Computed values

According to DFT-PBEsol, the (111) surface of L12 Au3Ni [Pm-3m] (4.6 Å film) (remark: doubtful) has a N(E) within ~0.2 eV of EF of 1.101 states/eV per atom.

At the DFT-r2SCAN level, Cr2MoN4W [P2/m] shows a N(E) within ~0.4 eV of EF of 0.630 states/eV per atom and a mixing energy relative to CrMoN2 and CrWN2 in the P-3m1 structure of -2.579 meV/atom.